{"formula": "Zr2TiPd3", "sg": "Imma", "xc": "DFT (r2SCAN)", "field gradient Vzz (Ti) [×10²¹ V/m²]": -1.62, "field gradient's asymmetry (Ti)": 0.26, "quadrupole coupling size (Ti) [MHz]": 9.70, "highest NQR line (Ti) [MHz]": 2.06}
{"formula": "Ti6Co5Zn", "sg": "Immm", "xc": "DFT (r2SCAN)", "field gradient Vzz (Zn) [×10²¹ V/m²]": -0.45, "field gradient's asymmetry (Zn)": 0.34, "quadrupole coupling size (Zn) [MHz]": 1.33, "highest NQR line (Zn) [MHz]": 0.390}
{"formula": "NaSrInBr6", "sg": "P-31c", "xc": "r2SCAN+rVV10", "field gradient Vzz (Na) [×10²¹ V/m²]": 0.04, "field gradient's asymmetry (Na)": 0.00, "quadrupole coupling size (Na) [MHz]": 0.101, "highest NQR line (Na) [MHz]": 0.051, "field gradient Vzz (Sr) [×10²¹ V/m²]": 2.41, "field gradient's asymmetry (Sr)": 0.00}
{"formula": "MgZr2Cu3", "sg": "P-3m1", "xc": "DFT (r2SCAN)", "field gradient Vzz (Mg) [×10²¹ V/m²]": 0.22, "field gradient's asymmetry (Mg)": 0.00, "quadrupole coupling size (Mg) [MHz]": 1.07, "highest NQR line (Mg) [MHz]": 0.320}
{"formula": "C12H10Cl2Cu2N2", "sg": "P21/c", "xc": "r2SCAN+rVV10", "field gradient Vzz (N) [×10²¹ V/m²]": -6.42, "field gradient's asymmetry (N)": 0.14, "quadrupole coupling size (N) [MHz]": 3.17, "highest NQR line (N) [MHz]": 2.49, "field gradient Vzz (Cu) [×10²¹ V/m²]": -5.87, "field gradient's asymmetry (Cu)": 0.48}
{"formula": "Ta3CP", "sg": "Cmcm", "xc": "DFT (r2SCAN)", "field gradient Vzz (C) [×10²¹ V/m²]": -1.19, "field gradient's asymmetry (C)": 0.35, "field gradient Vzz (P) [×10²¹ V/m²]": -2.64, "field gradient's asymmetry (P)": 0.90}
{"formula": "BaScZn10", "sg": "Pmmm", "xc": "DFT (r2SCAN)", "field gradient Vzz (Ba) [×10²¹ V/m²]": 6.36, "field gradient's asymmetry (Ba)": 0.52, "quadrupole coupling size (Ba) [MHz]": 36.3, "highest NQR line (Ba) [MHz]": 18.9, "field gradient Vzz (Sc) [×10²¹ V/m²]": -1.32, "field gradient's asymmetry (Sc)": 0.56}
{"formula": "EuNi2Si2N", "sg": "I4/mmm", "xc": "DFT (r2SCAN)", "field gradient Vzz (Eu) [×10²¹ V/m²]": 6.13, "field gradient's asymmetry (Eu)": 0.01, "quadrupole coupling size (Eu) [MHz]": 134, "highest NQR line (Eu) [MHz]": 40.1, "field gradient Vzz (Ni) [×10²¹ V/m²]": -2.78, "field gradient's asymmetry (Ni)": 0.01}
{"formula": "La2Ni3Ru", "sg": "R-3m", "xc": "DFT (r2SCAN)", "field gradient Vzz (La) [×10²¹ V/m²]": -1.54, "field gradient's asymmetry (La)": 0.00, "quadrupole coupling size (La) [MHz]": 7.66, "highest NQR line (La) [MHz]": 1.64, "field gradient Vzz (Ni) [×10²¹ V/m²]": -3.37, "field gradient's asymmetry (Ni)": 0.31}
{"formula": "Fr4HfS4", "sg": "I-42m", "xc": "r2SCAN+rVV10", "field gradient Vzz (Fr) [×10²¹ V/m²]": 12.9, "field gradient's asymmetry (Fr)": 0.34, "field gradient Vzz (Hf) [×10²¹ V/m²]": -1.37, "field gradient's asymmetry (Hf)": 0.00, "quadrupole coupling size (Hf) [MHz]": 112, "highest NQR line (Hf) [MHz]": 24.0}
{"formula": "VPt8Zn2", "sg": "C2/m", "xc": "DFT (r2SCAN)", "field gradient Vzz (V) [×10²¹ V/m²]": -1.85, "field gradient's asymmetry (V)": 0.85, "quadrupole coupling size (V) [MHz]": 2.32, "highest NQR line (V) [MHz]": 0.460, "field gradient Vzz (Zn) [×10²¹ V/m²]": -2.23, "field gradient's asymmetry (Zn)": 0.44}
{"formula": "CoRh5Ir2", "sg": "I4/mmm", "xc": "DFT (r2SCAN)", "field gradient Vzz (Co) [×10²¹ V/m²]": 4.21, "field gradient's asymmetry (Co)": 0.03, "quadrupole coupling size (Co) [MHz]": 42.8, "highest NQR line (Co) [MHz]": 9.16}
{"formula": "La2PdAgZn4", "sg": "Amm2", "xc": "DFT (r2SCAN)", "field gradient Vzz (Pd) [×10²¹ V/m²]": 16.5, "field gradient's asymmetry (Pd)": 0.10, "quadrupole coupling size (Pd) [MHz]": 264, "highest NQR line (Pd) [MHz]": 79.1, "field gradient Vzz (Ag) [×10²¹ V/m²]": 14.7, "field gradient's asymmetry (Ag)": 0.19}
{"formula": "Sr2Mg3Zn4Al", "sg": "P-4m2", "xc": "DFT (r2SCAN)", "field gradient Vzz (Sr) [×10²¹ V/m²]": 1.14, "field gradient's asymmetry (Sr)": 0.81, "quadrupole coupling size (Sr) [MHz]": 8.39, "highest NQR line (Sr) [MHz]": 1.32, "field gradient Vzz (Al) [×10²¹ V/m²]": 0.49, "field gradient's asymmetry (Al)": 0.00}
{"formula": "YIn2GaBr6", "sg": "R3", "xc": "r2SCAN+rVV10", "field gradient Vzz (Y) [×10²¹ V/m²]": 0.87, "field gradient's asymmetry (Y)": 0.00, "field gradient Vzz (Ga) [×10²¹ V/m²]": 1.48, "field gradient's asymmetry (Ga)": 0.00, "quadrupole coupling size (Ga) [MHz]": 6.10, "highest NQR line (Ga) [MHz]": 3.05}
{"formula": "Mg6RhAg5", "sg": "Immm", "xc": "DFT (r2SCAN)", "field gradient Vzz (Rh) [×10²¹ V/m²]": 0.93, "field gradient's asymmetry (Rh)": 0.67}
{"formula": "CaY2Al2", "sg": "P4/mbm", "xc": "DFT (r2SCAN)", "field gradient Vzz (Ca) [×10²¹ V/m²]": 3.01, "field gradient's asymmetry (Ca)": 0.00, "quadrupole coupling size (Ca) [MHz]": 2.97, "highest NQR line (Ca) [MHz]": 0.636, "field gradient Vzz (Y) [×10²¹ V/m²]": 6.95, "field gradient's asymmetry (Y)": 0.28}
{"formula": "EuPdIn2", "sg": "Cmcm", "xc": "DFT (r2SCAN)", "field gradient Vzz (Eu) [×10²¹ V/m²]": 9.47, "field gradient's asymmetry (Eu)": 0.40, "quadrupole coupling size (Eu) [MHz]": 207, "highest NQR line (Eu) [MHz]": 60.2, "field gradient Vzz (Pd) [×10²¹ V/m²]": 7.93, "field gradient's asymmetry (Pd)": 0.39}
{"formula": "Li3NpV2S6", "sg": "C2/m", "xc": "DFT (r2SCAN)", "field gradient Vzz (V) [×10²¹ V/m²]": -4.41, "field gradient's asymmetry (V)": 0.56, "quadrupole coupling size (V) [MHz]": 5.54, "highest NQR line (V) [MHz]": 1.15}
{"formula": "Ag(O2)F", "sg": "C2221", "xc": "DFT (r2SCAN)", "field gradient Vzz (F) [×10²¹ V/m²]": -3.23, "field gradient's asymmetry (F)": 0.32}
{"formula": "Zr3NiAs2", "sg": "Pnma", "xc": "DFT (r2SCAN)", "field gradient Vzz (Ni) [×10²¹ V/m²]": -2.90, "field gradient's asymmetry (Ni)": 0.36, "quadrupole coupling size (Ni) [MHz]": 11.3, "highest NQR line (Ni) [MHz]": 5.80}
{"formula": "SrCuF6", "sg": "P-1", "xc": "DFT (r2SCAN)", "field gradient Vzz (Sr) [×10²¹ V/m²]": 3.96, "field gradient's asymmetry (Sr)": 0.72, "quadrupole coupling size (Sr) [MHz]": 29.2, "highest NQR line (Sr) [MHz]": 4.65, "field gradient Vzz (Cu) [×10²¹ V/m²]": -13.3, "field gradient's asymmetry (Cu)": 0.15}
{"formula": "AcPtGeO6", "sg": "P312", "xc": "DFT (r2SCAN)", "field gradient Vzz (O) [×10²¹ V/m²]": 10.2, "field gradient's asymmetry (O)": 0.94, "quadrupole coupling size (O) [MHz]": 6.34, "highest NQR line (O) [MHz]": 1.70}
{"formula": "RbNa2YCl6", "sg": "R3", "xc": "r2SCAN+rVV10", "field gradient Vzz (Rb) [×10²¹ V/m²]": 3.05, "field gradient's asymmetry (Rb)": 0.00, "quadrupole coupling size (Rb) [MHz]": 9.85, "highest NQR line (Rb) [MHz]": 4.93, "field gradient Vzz (Y) [×10²¹ V/m²]": -0.52, "field gradient's asymmetry (Y)": 0.00}
{"formula": "AuRhF6", "sg": "R-3", "xc": "DFT (r2SCAN)", "field gradient Vzz (Rh) [×10²¹ V/m²]": -4.28, "field gradient's asymmetry (Rh)": 0.00, "field gradient Vzz (F) [×10²¹ V/m²]": 17.8, "field gradient's asymmetry (F)": 0.62}
{"formula": "KTlMn2Br6", "sg": "C2/c", "xc": "r2SCAN+U+rVV10", "field gradient Vzz (Mn) [×10²¹ V/m²]": 4.10, "field gradient's asymmetry (Mn)": 0.64, "quadrupole coupling size (Mn) [MHz]": 32.8, "highest NQR line (Mn) [MHz]": 9.20}
{"formula": "CsAg2RuBr8", "sg": "P-1", "xc": "r2SCAN+rVV10", "field gradient Vzz (Cs) [×10²¹ V/m²]": 5.50, "field gradient's asymmetry (Cs)": 0.51, "quadrupole coupling size (Cs) [MHz]": 0.456, "highest NQR line (Cs) [MHz]": 0.095, "field gradient Vzz (Ag) [×10²¹ V/m²]": -5.62, "field gradient's asymmetry (Ag)": 0.74}
{"formula": "BaPb4Te5", "sg": "Immm", "xc": "r2SCAN+rVV10", "field gradient Vzz (Ba) [×10²¹ V/m²]": -6.62, "field gradient's asymmetry (Ba)": 0.43, "quadrupole coupling size (Ba) [MHz]": 37.8, "highest NQR line (Ba) [MHz]": 19.5}
{"formula": "Y2ZnTiO6", "sg": "R3", "xc": "DFT (r2SCAN)", "field gradient Vzz (Zn) [×10²¹ V/m²]": 3.74, "field gradient's asymmetry (Zn)": 0.00, "quadrupole coupling size (Zn) [MHz]": 11.0, "highest NQR line (Zn) [MHz]": 3.31, "field gradient Vzz (Ti) [×10²¹ V/m²]": 1.77, "field gradient's asymmetry (Ti)": 0.00}
{"formula": "BaMnIn2I6", "sg": "R3", "xc": "r2SCAN+U+rVV10", "field gradient Vzz (Ba) [×10²¹ V/m²]": 3.49, "field gradient's asymmetry (Ba)": 0.00, "quadrupole coupling size (Ba) [MHz]": 19.9, "highest NQR line (Ba) [MHz]": 9.95, "field gradient Vzz (Mn) [×10²¹ V/m²]": 0.135, "field gradient's asymmetry (Mn)": 0.00}
{"formula": "Ca2NiPt4Si3", "sg": "P-4m2", "xc": "DFT (r2SCAN)", "field gradient Vzz (Ca) [×10²¹ V/m²]": 1.18, "field gradient's asymmetry (Ca)": 0.22, "quadrupole coupling size (Ca) [MHz]": 1.16, "highest NQR line (Ca) [MHz]": 0.248, "field gradient Vzz (Ni) [×10²¹ V/m²]": -1.62, "field gradient's asymmetry (Ni)": 0.00}
{"formula": "BaGeO2S", "sg": "Cmcm", "xc": "DFT (r2SCAN)", "field gradient Vzz (Ba) [×10²¹ V/m²]": -5.09, "field gradient's asymmetry (Ba)": 0.61, "quadrupole coupling size (Ba) [MHz]": 29.0, "highest NQR line (Ba) [MHz]": 15.4, "field gradient Vzz (Ge) [×10²¹ V/m²]": 3.73, "field gradient's asymmetry (Ge)": 0.51}